Calculated properties

1. cubic trichromium silicide(211) surface (#223): r2SCAN surface energy σ 2.31 J/m2
2. monoclinic Ca3 Cu1 Sr1(10-1) surface (#11): r2SCAN surface energy σ 0.38 J/m2
3. rhombohedral Al1 Fe4 Si3(3-1-21) surface (#146): r2SCAN surface energy σ 2.05 J/m2
4. orthorhombic Al10 Ce1 Fe2(001) surface (#63): r2SCAN surface energy σ 1.27 J/m2
5. orthorhombic caesium triborate(100) surface (#19): r2SCAN surface energy σ 0.26 J/m2
6. tetragonal Nb2 S1(001) surface (#129): r2SCAN surface energy σ 0.11 J/m2
7. monoclinic C5 Hf1 Zr5(10-1) surface (#8): r2SCAN surface energy σ 1.86 J/m2
8. cubic Cu4 Dy1 Pd1(210) surface (#216): r2SCAN surface energy σ 1.70 J/m2
9. trigonal Ca1 O6 Ru2(10-12) surface (#162): r2SCAN surface energy σ 0.95 J/m2
10. NaLi3GeO4 (I4/m), (110) surface: r2SCAN surface energy σ 0.72 J/m2
11. hexagonal Ga4 Pd6 Sr1(10-10) surface (#187): r2SCAN surface energy σ 1.25 J/m2
12. tetragonal Cu1 La1 Pd2(112) surface (#139): r2SCAN surface energy σ 0.84 J/m2